Computed values

bare buckled-dimer Si(100)-p(2×2) + F (13.5 nm⁻²), recoil ejection of F from the surface, outermost F atom with 1 F-Si bond to the surface, 7.563 eV recoil along the outward surface normal, 1.18 nm² cell, 0 K, single trajectory; r²SCAN molecular dynamics; F rise (t = 6.35 fs): 0.54 angstrom; F rise (t = 13.66 fs): 1.06 angstrom; F rise (t = 22.48 fs): 1.58 angstrom; F rise (t = 33.31 fs): 2.08 angstrom; F rise (t = 46.34 fs): 2.56 angstrom; F rise (t = 61.37 fs): 3.01 angstrom